Calculated properties

Calculations on a surface Si atom (bonded to 3 O, and to N of the adsorbate; 0.5 Å below the adsorbate-free surface's top heavy atom) beside the adsorbed product of the step Hf(NEtMe)4 → Hf(NEtMe)3* + NEtMe* on clean α-quartz SiO2(0001), reconstructed with Si–O–Si bridges (surface concentration Γ = 0.70 nm⁻²) with r2SCAN ΔSCF on r2SCAN+rVV10 geometries (remark: its lab check passed, but had no case like this; the product may have lower forms) yield an initial-state term of ΔE_B(Si 2p3/2) relative to the substrate line of 0.65 eV.